We ran RPBE on a single Al adatom on Os(0001) (remark: the same calculation in r2SCAN+rVV10 missed its lab check on metal adatoms) and found that its adsorption energy from the free atom (negative if bound) is -3.790 eV.

We ran RPBE ΔSCF on r²SCAN+rVV10 geometries on a C atom (bonded to 3 H and C; one of 4 alike) of intact adsorbed Si(OEt)4 on bare TiN(100) (coverage 0.86 per nm²) (remark: not checked against measurements; the hole is probably overscreened in this small cell) and found that its core-level C 1s binding-energy shift (relative to C bonded to 3 H and C in gaseous Si(OEt)4, after adding the adsorbate-free surface's work function) is -1.63 eV.